Simulation summary

sodium cadmium tin sulfide (Na2CdSnS4) in I-4, #82 | r2SCAN+rVV10 | volume per atom: 26 Å3/atom
strontium aluminum selenide (SrAl2Se4) in Cccm, #66 | r2SCAN+rVV10 (remark: without LO-TO splitting) | highest Γ-point phonon frequency: 439 cm^-1